First-principles data

- Zn₁₃K₂Se₁₄ (P4̄m2): r²SCAN+rVV10 weighted surface energy γ̄ (Wulff shape) 0.37 J m-2, largest {hkl} Wulff area fraction 53 %, equilibrium crystal shape (ECS) flatness 2.4, degree of elongation of the equilibrium particle shape 1, sphericity Ψ of the equilibrium particle shape 0.75, formation energy of a 5 nm nanoparticle -0.778 eV/atom
- Ta₃₄CsS₄ (P4/mmm): DFT (r2SCAN) weighted surface energy γ̄ (Wulff shape) 0.62 J m-2, largest {hkl} Wulff area fraction 81 %, equilibrium crystal shape (ECS) flatness 7.69, degree of elongation of the equilibrium particle shape 1, sphericity Ψ of the equilibrium particle shape 0.50, formation energy of a 5 nm nanoparticle -0.063 eV/atom